Crystal	Symmetry	System	Theory	Remark	Result
rhombohedral ordered Ga0.2Al0.8N	#160	-	HSE06	-	theoretical band gap 4.14 eV
rhombohedral Hg5SSeTe3	#160	under uniaxial strain of -1% in the [0001] direction	SOGGA	-	energy relative to the unstrained cell 0.562 meV/atom; uniaxial stress, positive in tension -0.562 GPa
Ag8Al	I4/mmm	+3% biaxial strain in the (110) plane	r2SCAN	-	density of states within about 0.2 eV of the Fermi level 0.267 states/eV per atom; energy relative to the unstrained cell 7.033 meV/atom; mean in-plane stress, positive in tension 1.471 GPa
monoclinic Ba2CN2Br2	#12	-	LDA	-	electron effective mass 0.42 m_e
monoclinic CdN6	#5	+2.4% strain along [100], no Poisson relaxation	DD-r²SCANH	-	theoretical band gap 4.87 eV
Pb4CdSTe4	R-3m	-	PET-OMat-S (machine-learned potential)	-	bulk modulus 41 GPa
orthorhombic Ra3SrO4	#65	-	PBEsol	-	electron effective mass 0.51 m_e
CuIn2PSe2	I-4m2	at 4 GPa	BLYP+SOC	-	lowest optical phonon at the zone centre (negative if imaginary) 47.46 cm⁻¹
orthorhombic V3Ru	#71	-	RPA@r²SCAN	-	formation energy -0.30 eV/atom
hexagonal MoRu5	#189	-	HSE06	-	lowest optical phonon at the zone centre (negative if imaginary) 160.0 cm⁻¹
monoclinic Na2H2S	#15	-	PBEsol	-	bulk modulus 29 GPa
tetragonal Ti2SiSb3	#115	-	PBEsol	without LO-TO splitting	highest zone-center phonon 324 cm-1
tetragonal Ba2MoCuN	#123	-	HSE06	-	magnetic moment 0.41 μB/atom
trigonal Sn2GeSi9	#156	under uniaxial strain of +2.4% in the [0001] direction	r2SCAN	-	theoretical band gap 0.00 eV
monoclinic PbSn2Te2Se	#5	-	r2SCAN	-	formation energy -0.38 eV/atom
Mg2HgZnS4	P-4m2	-	r2SCAN	-	lowest optical phonon at the zone centre (negative if imaginary) 30.88 cm⁻¹
rhombohedral InGa4Al2P7	#160	-	PET-OMat-S (machine-learned potential)	without LO-TO splitting	highest zone-center phonon 449 cm-1
HfZrO4	Pmmn	2 + 2 superlattice	PBEsol	-	volume 11.0 Å³/atom
orthorhombic BaSr3SbBr5	#44	-	PBEsol	-	bulk modulus 24 GPa
trigonal Pb4Zn2S3Se3	#156	-	PBEsol	-	hole mass (harmonic mean over directions) 0.668 m_e
tetragonal CdGeN2	#119	-	LDA	-	formation energy 0.74 eV/atom
rhombohedral NbGaF6	#148	-	PBEsol	doubtful	electron effective mass 5.34 m_e
stannite Cu2HgSiTe4	-	-	PBE0+SOC	-	theoretical smallest direct gap 1.268 eV
chalcopyrite MgGeSb2	-	-	SevenNet-l3i5 (machine-learned potential)	-	formation energy -0.05 eV/atom
Hf2TiS6	P-3m1	-	rVV10	-	volume 21.7 Å³/atom
tetragonal VPd2Cu	#123	-	PET-OMAD-S (machine-learned potential)	without LO-TO splitting	highest zone-center phonon 272 cm-1
monoclinic In2SbAlP3As	#6	-	LDA	-	density of states within about 0.4 eV of the Fermi level 0.130 states/eV per atom
Au2Ge2BiSb	Pm	-1% uniaxial strain along [001]	r2SCAN	-	lowest optical phonon at the zone centre (negative if imaginary) 37.21 cm⁻¹
orthorhombic LaAlTa2O8	#44	-	LDA	doubtful: it includes the strain energy of another functional's geometry	formation energy -3.25 eV/atom
monoclinic Ca6Se4S	#5	-	LDA	doubtful: it includes the strain energy of another functional's geometry	formation energy -1.89 eV/atom
tetragonal AgAuAl2Se4	#82	-	optB88-vdW	-	theoretical smallest direct gap 0.714 eV
rhombohedral Pt3Si2	#166	-	r2SCAN	without LO-TO splitting	highest zone-center phonon 449 cm-1